First-principles data

ScGa₃O₆ (scandium gallium oxide) (Pna2₁, #33) by PBE0 → static dielectric constant 15.4
Ba₂V₂O₇ (barium vanadium oxide) (P1̄, #2), neutral O vacancy defect (Va_O) by r²SCAN → change of the net moment by a vacancy 0.00 μB
Y2ZrSi2 (P4/mbm) by r²SCAN → shear modulus 67 GPa, Young's modulus 161 GPa
CuSc₅O₈ (copper scandium oxide) (F4̄3m, #216) by HSE → magnetic moment 0.00 μB per atom
Sr₃Ta₂O₈ (strontium tantalum oxide) (C2/c, #15) by r²SCAN → formation energy -3.24 eV per atom
Sr3B2N4 (Pm-3m) by HSE → calculated band gap 3.07 eV
RhCuAs (rhodium copper arsenide) (P4/nmm, #129) by r²SCAN → formation energy -0.17 eV per atom
Li₇BiSe₂ (lithium bismuth selenide) (Immm, #71) by HSE → calculated least direct gap 1.52 eV, calculated band gap with spin-orbit coupling 1.39 eV
CsLiBa₂Th₄N₃F₁₃ (Cmmm, #65) by r²SCAN+rVV10 → bulk modulus 96 GPa
intermetallic TaW₇ (P4/mmm, #123) by r²SCAN → magnetic moment 0.00 μB per atom
orthorhombic-I ZrO₂ (Pbca, #61) by r²SCAN → bulk modulus 225 GPa; vs measured: bulk modulus = 290 GPa (OI)
Sr₃CaHfO₆ (strontium calcium hafnium oxide) (R3̄c, #167), (112̄0) face by r²SCAN → ionization energy 4.00 eV
Ta₅Al₃C (tantalum aluminum carbide) (P6₃/mcm, #193) by r²SCAN → formation energy -0.41 eV per atom
Ac₃AgSiSe₇ (P6₃, #173) by r²SCAN+rVV10 → hole self-trapping energy 0.04 eV, depth of the self-trapped hole's level 0.35 eV
LiV₄C₄ (lithium vanadium carbide) (I4/mmm, #139) by r²SCAN → formation energy -0.49 eV per atom
WC-type MoN (P-6m2), (0001) surface by r²SCAN → surface energy 1.59 J/m²
TlMg₅Cd₂InSe₈ (P2/m, #10) by r²SCAN → volume 27.8 Å³ per atom
Rb₂Li₂HfTe₄ (rubidium lithium hafnium telluride) (C222, #21) by HSE → calculated least direct gap 2.52 eV
PdHf11N16 (P2) by r²SCANh → calculated band gap with spin-orbit coupling 0.72 eV, density 12.34 g/cm³, energy above competing phases 220 meV/atom
BaBiInWO₆ (P2₁/m, #11) by r²SCAN → formation energy -2.10 eV per atom
Li₃As₄O₁₂ (P1̄, #2) by r²SCAN+rVV10 → bulk modulus 103 GPa
CrGe2 (I4/mcm) by r²SCAN → bulk modulus 70 GPa
Ca₄N₂Cl (R3̄m, #166) by r²SCAN → density 2.51 g/cm³, energy above competing phases 3 meV/atom, cohesive energy 4.17 eV/atom, states at Fermi level 0.11 per eV per atom
CdZn₂BeTe₄ (cadmium zinc beryllium telluride) (I4̄2m, #121) by r²SCAN+rVV10 → density 5.67 g/cm³, energy above competing phases 9 meV/atom, cohesive energy 2.83 eV/atom
CuZnS₂ (copper zinc sulfide) (I4̄2d, #122) by r²SCAN → volume 18.4 Å³ per atom
ZnPtV₂O₈ (zinc platinum vanadium oxide) (Pnnm, #58) by r²SCAN+U → volume 12.2 Å³ per atom
Na₂Sn(OH)₆ (R3̄, #148) by r²SCAN+rVV10 → magnetic moment 0.00 μB per atom
delafossite CuAlO2 (R-3m) by r²SCAN → calculated least direct gap 2.85 eV
BaNi₃Co₂O₁₀ (barium nickel cobalt oxide) (C2/m, #12) by r²SCAN+U+rVV10 → bulk modulus 92 GPa
Ti₂Sb₂O (I4/mmm, #139) by r²SCAN → volume 21.2 Å³ per atom
intermetallic Sc₅AgPb₃ (P6₃/mcm, #193), (0001) face by r²SCAN → work function 3.22 eV
Li4BeO3 (P-1), neutral Be vacancy, Be-rich by r²SCAN → formation energy 7.98 eV